DFT results

[rev-vdW-DF2//r²SCAN+rVV10] hydrogen-terminated silicon (110) with one Si-H bond per top-layer atom, etch step (*Si)(*SiH)2Si• + Cl2(g) → (*Si)(*SiH)2SiCl + Cl(g) (the dangling bond taking Cl from Cl2), simulation box with 1.25 nm² in-plane area (remark: not checked against measurements; other bonds change too): desorption energy of the gaseous product = 1.75 eV